Computed values

gaseous FeCp(CO), name: carbonyl(cyclopentadienyl)iron | PBE0-D3(BJ)//ωB97X-D3(BJ) (remark: a ground state's spin is unsure) | adiabatic ionization energy 7.06 eV
gaseous ZnCl(SMe2), name: chloro(dimethyl sulfide)zinc | ωB97M-V//ωB97X-D3(BJ) (remark: not checked against measurements) | adiabatic ionization energy 5.95 eV
gaseous SnCl3(NEtMe), name: trichloro(ethylmethylamido)tin | r2SCAN-D4//ωB97X-D3(BJ) (remark: not checked against measurements; the ion is at best metastable) | adiabatic ionization energy 7.96 eV
gaseous TaF4(NH3), name: amminetetrafluorotantalum | ωB97M-V//ωB97X-D3(BJ) (remark: not checked against measurements) | adiabatic ionization energy 6.48 eV
gaseous AlMeEt, name: ethyl(methyl)aluminium | ωB97M-V//ωB97X-D3(BJ) | adiabatic ionization energy 5.95 eV
gaseous AlCl2(NiPr2), name: dichloro(diisopropylamido)aluminium | ωB97M-V//ωB97X-D3(BJ) (remark: not checked against measurements) | adiabatic ionization energy 7.83 eV | adiabatic electron affinity 0.58 eV | anion vertical detachment energy 1.77 eV
gaseous PH2Me, name: methylphosphine | ωB97M-V//ωB97X-D3(BJ) (remark: not checked against measurements) | adiabatic ionization energy 8.95 eV
gaseous CoH2Cl, name: chlorodihydridocobalt | ωB97M-V//ωB97X-D3(BJ) (remark: not checked against measurements; a ground state's spin is unsure; a species has a lower, rearranged form) | adiabatic ionization energy (the cation is rearranged) 6.92 eV | vertical electron affinity 1.72 eV
gaseous LaCl, name: lanthanum monochloride | ωB97M-V//ωB97X-D3(BJ) (remark: not checked against measurements; a ground state's spin is unsure; spin-contaminated) | adiabatic ionization energy 5.62 eV | vertical electron affinity 0.81 eV | adiabatic electron affinity 0.89 eV
gaseous ZrClI, name: chloroiodozirconium | r2SCAN-D4//ωB97X-D3(BJ) (remark: not checked against measurements) | adiabatic ionization energy 7.06 eV
gaseous GeClI, name: chloroiodogermylene | B2GP-PLYP-D3(BJ)//ωB97X-D3(BJ) (remark: not checked against measurements) | adiabatic ionization energy 9.37 eV | adiabatic electron affinity 1.65 eV
gaseous FeCp(CO)2, name: dicarbonyl(cyclopentadienyl)iron | B2GP-PLYP-D3(BJ)//ωB97X-D3(BJ) (remark: this method's mean absolute error is over its lab check's limit; spin-contaminated) | adiabatic ionization energy 7.51 eV
gaseous Al(CF3)3, name: tris(trifluoromethyl)aluminium | r2SCAN-D4//ωB97X-D3(BJ) (remark: not checked against measurements) | adiabatic ionization energy (the cation is in loosely held pieces) 7.82 eV | vertical electron affinity 1.52 eV | adiabatic electron affinity 2.46 eV | anion vertical detachment energy 3.38 eV
gaseous Si(SiH3), name: (silyl)silicon | r2SCAN-D4//ωB97X-D3(BJ) | adiabatic ionization energy 7.88 eV
gaseous ReO3Me, name: methyltrioxorhenium | r2SCAN-D4//ωB97X-D3(BJ) (remark: not checked against measurements) | adiabatic ionization energy (the cation is rearranged) 10.37 eV | vertical electron affinity 0.81 eV | adiabatic electron affinity 1.19 eV | anion vertical detachment energy 1.62 eV
gaseous BCl3(PH3), name: trichloro(phosphine)boron | PBE0-D3(BJ)//ωB97X-D3(BJ) (remark: not checked against measurements; DFT may falsely share the charge between the ion's pieces) | adiabatic ionization energy (the cation is in loosely held pieces) 9.37 eV
gaseous HfCl2(OAc), name: (acetato)dichlorohafnium | ωB97M-V//ωB97X-D3(BJ) (remark: not checked against measurements) | adiabatic ionization energy 6.32 eV
gaseous WMe3, name: trimethyltungsten | PBE0-D3(BJ)//ωB97X-D3(BJ) (remark: not checked against measurements; a ground state's spin is unsure) | adiabatic ionization energy 6.89 eV
gaseous ZnO, name: zinc monoxide | CCSD(T)//ωB97X-D3(BJ) (remark: not checked against measurements; the neutral has a lower form) | adiabatic ionization energy 8.80 eV | vertical electron affinity 2.37 eV
gaseous AlCl(NC4H8), name: chloro(pyrrolidino)aluminium | ωB97M-V//ωB97X-D3(BJ) (remark: not checked against measurements) | adiabatic ionization energy 6.83 eV
gaseous AlMe(NH2)2, name: diamido(methyl)aluminium | PBE0-D3(BJ)//ωB97X-D3(BJ) (remark: not checked against measurements) | adiabatic ionization energy 8.72 eV
gaseous Ti(OH), name: hydroxotitanium | PBE0-D3(BJ)//ωB97X-D3(BJ) (remark: not checked against measurements; a ground state's spin is unsure; an electronic state is unsure) | adiabatic ionization energy 6.44 eV
gaseous AlCl2(NHtBu), name: (tert-butylamido)dichloroaluminium | PBE0-D3(BJ)//ωB97X-D3(BJ) (remark: not checked against measurements) | adiabatic ionization energy 8.45 eV | adiabatic electron affinity 0.80 eV | anion vertical detachment energy 2.07 eV
gaseous SiCl2I, name: dichloroiodosilyl radical | CCSD(T)//ωB97X-D3(BJ) | adiabatic ionization energy 7.57 eV